PBEsol+D3(BJ) run on monoclinic MgHg6Te7 (Cm), neutral mercury self-interstitial, relative to the pure elements, supercell of 42 atoms (remark: doubtful: it includes the strain energy of another functional's geometry) finished: E_form = 1.26 eV
r2SCAN+D4 run on monoclinic MgZn3S3Te (Pm), neutral zinc vacancy (site 2 of 3), relative to the pure elements, supercell of 32 atoms finished: E_form = 3.39 eV
DFT-r2SCAN run on tetragonal Ti12NiAl3 (P4/mmm) finished: unit-cell edge length a = 4.006 Å, lattice parameter c = 16.10 Å
DFT-PBEsol run on tetragonal MgScZr2 (P4mm), (110) surface plane, 8.9 Å thick layer finished: work function Φ = 3.63 eV
DFT-HSE06 run on Sr2PbO4-type dicadmium stannate finished: calculated largest gap near EF = 2.052 eV, calculated highest occupied to lowest unoccupied eigenvalue gap = 2.052 eV
GAM run on HfTa2Nb3N6 (P-6m2), neutral N interstitial, 48-atom cell finished: electronic density of states near the Fermi level (within about 0.4 eV) = 0.227 states/eV per atom
DFT-PBEsol run on trigonal CrTi2MoN4 (P3m1) finished: B0 = 326 GPa
vdW-DF3-opt1 run on monoclinic Ba2PtAs2 (C2/m), (010) surface plane, 4.3 Å thick layer finished: calculated Eg^dir = 0.404 eV
rSCAN run on Ca3TeC3 (P-6m2) finished: volume per atom = 20.5 Å^3/atom
HSE12 run on rhombohedral HfZrSnS6 (R3), 2D slab, number of layers: 2 finished: EA = 5.61 eV
TM run on HfAuN, (010) thin film, thickness ≈ 10 Å, indices referred to the ordered cell, Hg substituted for the outermost Au finished: calculated bandgap = 0.00 eV
DFT-PBEsol run on Hf3Ni4Ge2Si2 (C2/m), Ga substituting for Si, 1 in 6 finished: electronic density of states near the Fermi level (within about 0.4 eV) = 0.391 states/eV per atom
DFT-PBEsol run on orthorhombic SrMg5Pd2 (Immm), (010) surface plane, 4.1 Å thick layer finished: γ_surf = 0.81 J m-2
DFT-r2SCAN run on trigonal Mg3Cd2ZnSe6 (P3m1), neutral cadmium vacancy (site 2 of 2), 48-site supercell (remark: doubtful: the moment doesn't fit the electron count, so bands are partly filled on this k-mesh) finished: total magnetization of the cell = 0.982 μ_B, largest atomic spin magnetic moment = 0.240 μ_B
DFT-HSE06 run on hexagonal ScZnIn (P-62m), (10-10) surface plane, 6.6 Å thick layer (remark: doubtful: it includes the strain energy of another functional's geometry) finished: γ_surf = 1.19 J m-2
DD-PBE0 run on orthorhombic K2H2AlOF5 (Cmcm), indium replacing aluminum, 1 out of 4 finished: calculated largest gap near EF = 11.20 eV, calculated highest occupied to lowest unoccupied eigenvalue gap = 11.20 eV
HISS run on Cr2MnZnF8 (C2/m), (100) surface, 3.4 Å film (remark: not the ground state) finished: ionisation energy = 4.72 eV
SevenNet-l3i5 (machine-learned potential) run on trigonal NaMgCuF6 (P312) finished: single-crystal elastic constant C44 = 16.59 GPa, Hill-averaged Poisson ratio = 0.289, polycrystalline longitudinal sound velocity = 4.498 km s⁻¹, polycrystalline shear wave velocity = 2.451 km s⁻¹, elastic Debye temperature θD = 348.1 K
r2SCAN-L run on rhombohedral SnGe4Si9 (R3m), neutral silicon-on-germanium antisite (next to 1 Si and 3 Sn), relative to the pure elements, supercell of 42 atoms (remark: doubtful: it includes the strain energy of another functional's geometry) finished: E_form = 0.01 eV
r2SCAN+SOC run on VMo2B2 (P4/mbm), (101) surface, 8.2 Å film finished: electronic density of states near the Fermi level (within about 0.2 eV) = 0.487 states/eV per atom
DFT-HSE06 run on tetragonal Ca2MgAu4Ga3 (P-4m2), neutral gold vacancy (site 3 of 3), 30-site supercell finished: electronic density of states near the Fermi level (within about 0.4 eV) = 0.372 states/eV per atom
HSE12 run on tetragonal ZrPd3 (I4/mmm), neutral zirconium-on-palladium antisite (site 2 of 2), 32-site supercell finished: electronic density of states near the Fermi level (within about 0.4 eV) = 0.277 states/eV per atom
DFT-PBEsol run on MnP-type nickel monogermanide, (001) surface plane, 5.7 Å thick layer finished: electronic density of states near the Fermi level (within about 0.2 eV) = 0.562 states/eV per atom
DFT-r2SCAN run on hexagonal SrZnSi (P63/mmc), germanium replacing silicon, 1 out of 8 finished: electronic density of states near the Fermi level (within about 0.4 eV) = 0.218 states/eV per atom
DFT-HSE06 run on delta-lithium aluminium oxide finished: calculated Eg^dir = 8.354 eV
SevenNet-0 (machine-learned potential) run on Zr4C2NO (Cmmm) finished: enthalpy of formation = -1.55 eV atom⁻¹
DFT-HSE06 run on hexagonal Co3Si (P63/mmc), aluminum replacing silicon, 1 out of 6 finished: electronic density of states near the Fermi level (within about 0.4 eV) = 0.315 states/eV per atom, spin polarization ratio near the Fermi energy = -22.04 %, total magnetization of the cell = 28.83 μ_B, largest atomic spin magnetic moment = 1.786 μ_B
DFT (LDA) run on orthorhombic InGaPAs (Pmm2), (010) surface plane, 18.3 Å thick layer finished: EA = 4.44 eV
DFT-PBEsol run on SrSm2Al2O7 (I4/mmm) finished: calculated largest gap near EF = 1.719 eV, calculated highest occupied to lowest unoccupied eigenvalue gap = 0.000 eV
DFT-r2SCAN run on hexagonal BaFe2H6 (P6/mmm) finished: volume per atom = 10.3 Å^3/atom
rVV10 run on Ag3PSe4 (Pmn21), (100) surface, 7.8 Å film finished: ionisation energy = 5.54 eV
DFT-PBEsol run on monoclinic MgZn5O6 (C2/m), neutral oxygen vacancy (next to 6 Zn), relative to the pure elements, supercell of 36 atoms finished: E_form = 4.16 eV